Within r²SCAN with HSE06 band edges, crystalline HfTaN2 on an a-HfSiO4 substrate, interfacial oxygen 7 nm⁻² (remark: a learned potential made the glass; doubtful) is found to have a Schottky barrier height for holes of 4.008 eV.